## orthorhombic MgZn3SeS2Te in Amm2
HSE06 results
remark: doubtful: it includes the strain energy of another functional's geometry
ΔE_mix vs. Amm2 MgZn3Se3Te and Amm2 MgZn3S3Te: 10.58 meV per atom